Simulation summary

Crystal, Theory, W_sep [J/m²], Minimum distance across the interface d_min [angstrom], Interfacial dipole shift [eV]
R-3m KLaTe2(10-14) on Fm-3m MgO(100), r2SCAN+rVV10, 0.415, 2.46, 0.714